Within r²SCAN, CoNiBe2 (space group #123) (spin-orbit: if heavy) is found to have a phonon-limited resistivity at 300 K along the most conductive direction (r2SCAN, with any spin-orbit correction) of 4.51 μΩ cm, a r2SCAN electrical resistivity anisotropy ratio (max/min, including any SOC correction) of 1.36, a Ziman resistivity ρe-ph at T = 77 K (r²SCAN plus SOC correction, if any) of 0.40 μΩ cm, a temperature coefficient of the phonon-limited resistivity at 300 K (r2SCAN, with any spin-orbit correction) of 0.435 % per K, an electron Drude lifetime τD at T = 300 K from r2SCAN, with spin–orbit correction if any of 31.3 fs and a r2SCAN plasma energy including any spin-orbit correction of 5.62 eV.